First-principles data

At the LDA level, hexagonal PrNi5 (P6/mmm) (remark: 4f moments left out) shows a net magnetic moment of 0.06 μB/atom.
According to AM05, TaMn2 (P63/mmc) has a net magnetic moment of 0.00 μB/atom.
According to AM05, monoclinic NaVSi2O6 (C2/c) has a net magnetic moment of 0.20 μB/atom.
At the rev-vdW-DF2 level, beta-pyrochlore CsOs2O6 shows a net magnetic moment of 0.00 μB/atom.